DFT results

When Zr2AlC MAX phase is calculated with DFT (PBEsol), the D(E) averaged from about 0.2 eV below to about 0.2 eV above E_F is 0.322 states/eV per atom. We ran DFT (PBEsol) on Nb3Ta3Al2 in R32 (in the unit cell of Nb3Mo3Al2) and found that its D(E) averaged from about 0.2 eV below to about 0.2 eV above E_F is 1.280 states/eV per atom. In experiments on SrCoO3 (cubic perovskite, Pm-3m), the ordered moment is 2.5 μB (single crystal, for Co, high-pressure synthesis). We ran DFT (PBEsol) on cubic perovskite SrCoO3 in Pm-3m (-2.4% biaxial strain in the (001) plane) and found that its D(E) averaged from about 0.2 eV below to about 0.2 eV above E_F is 0.656 states/eV per atom, its spin polarisation near the Fermi level is -73.87 % and its largest atomic spin magnetic moment is 1.871 Bohr magnetons. When NiAs-type PtSn in P63/mmc (uniaxial [0001] strain of -1.5%) is calculated with DFT (r2SCAN), the D(E) averaged from about 0.2 eV below to about 0.2 eV above E_F is 0.346 states/eV per atom, the mean magnitude of the group velocity on the Fermi surface is 10.64 10⁵ m/s, the E_strain is 4.050 meV per atom and the tension-positive uniaxial stress is -4.135 GPa. We ran LAK on TiW2NbC4 in Pmm2 (at 5 GPa) and found that its D(E) averaged from about 0.2 eV below to about 0.2 eV above E_F is 0.507 states/eV per atom. When AuAg3 in Cmmm (under +2.4% shear between [010] and [100]) is calculated with DFT (LDA), the D(E) averaged from about 0.2 eV below to about 0.2 eV above E_F is 0.276 states/eV per atom, the E_strain is 1.403 meV per atom and the shearing stress is 1.127 GPa. When TiVSi2 in Pmmm is calculated with DFT (PBE), the D(E) averaged from about 0.2 eV below to about 0.2 eV above E_F is 0.728 states/eV per atom and the mean magnitude of the group velocity on the Fermi surface is 3.711 10⁵ m/s. We ran DFT (r2SCAN) on W3Pt in Pm-3m and found that its D(E) averaged from about 0.2 eV below to about 0.2 eV above E_F is 0.672 states/eV per atom and its mean magnitude of the group velocity on the Fermi surface is 6.644 10⁵ m/s. When AlRhCo2 in R-3m (in the unit cell of IrRhCo2) is calculated with RPBE, the D(E) averaged from about 0.2 eV below to about 0.2 eV above E_F is 1.157 states/eV per atom, the mean magnitude of the group velocity on the Fermi surface is 2.476 10⁵ m/s, the spin polarisation near the Fermi level is -40.82 % and the largest atomic spin magnetic moment is 1.389 Bohr magnetons. When TaHfC2 in P4/mmm (in the unit cell of TaNbC2) is calculated with DFT (PBE), the D(E) averaged from about 0.2 eV below to about 0.2 eV above E_F is 0.257 states/eV per atom and the mean magnitude of the group velocity on the Fermi surface is 8.203 10⁵ m/s. When Cu6RuPdN2 in P4/mmm is calculated with DFT (r2SCAN), the D(E) averaged from about 0.2 eV below to about 0.2 eV above E_F is 0.389 states/eV per atom, the spin polarisation near the Fermi level is -72.17 % and the largest atomic spin magnetic moment is 1.734 Bohr magnetons. We ran DFT (LDA) on an isolated sheet of TiSSe and found that its D(E) averaged from about 0.2 eV below to about 0.2 eV above E_F is 0.285 states/eV per atom and its mean 2D Young's modulus is 68.02 N/m.